{"formula": "Ca2FeMoBi4", "sg": "P-4m2", "xc": "MACE-MPA-0 (machine-learned potential)", "cell volume per atom [Å3/atom]": 26.7}
{"formula": "Al3Ni2", "sg": "R-3m", "case": "-1% [0001] uniaxial strain", "xc": "PET-OMat-S (machine-learned potential)", "cell volume per atom [Å3/atom]": 13.6}